Task: estimate the LDA result for tetragonal (P42/nmc) Hf0.5Zr0.5O2 with Si on 6.25% of the cation sites (clamped to the polar phase's (001) plane at +1% biaxial strain, in its own lowest orientation, one quasi-random Hf15Zr15Si2O64 cell) (remark: the same calculation in r2SCAN+rVV10 missed its lab check; the tetragonal cell is distorted, and is tetragonal only on average; linear only in small fields).
Answer: mean static k value at fixed strain 41.0, zero-frequency out-of-plane permittivity, strain-clamped, with in-plane fourfold axis 52.9, minimum principal static dielectric constant (clamped, constant strain) 20.0, intermediate principal component of the static permittivity tensor (clamped) 28.5 and largest principal static dielectric constant at fixed strain 74.5

Q: What does PBEsol give for a rutile cell of 16 TiO2 formula units with 2 Ti replaced with Dy and 1 O atom removed (lowest-energy configuration found, relaxed to zero stress, space group P1, ideal rutile axes with a ≤ b, single domain at 0 K and constant strain) (remark: the same calculation in r2SCAN+rVV10 missed its lab check; the rutile cell is partly reconstructed; the rutile cell can't hold a distortion that may lower it; the cell is polar, so this may be a frozen ferroelectric's response; undoped rutile TiO2 comes out much too soft)?
A: The mean static relative permittivity is 85.2, the static εr (E ∥ a) is 69.5, the b-axis static dielectric constant is 60.7 and the εc(0) is 125.